First-principles data

Sc$_3$V$_2$Si$_3$ in P6$_3$/mcm, no. 193 by r2SCAN -> net magnetic moment 0.00 μB per atom
Y$_3$Rh$_2$Cu in P$\bar{3}$m1, no. 164 by r2SCAN -> net magnetic moment 0.00 μB per atom
Pr2GeAs in Cmcm by vdW-DF-cx (remark: 4f moments left out) -> net magnetic moment 0.00 μB per atom
L12 MnPt3 in Pm-3m by phonons alone in PBEsol, with the spins held in order, at 300 K -> phonon-limited mean free path of electrons at 300 K 14.0 nm, phonon-limited resistivity at 300 K 7.65 μΩ cm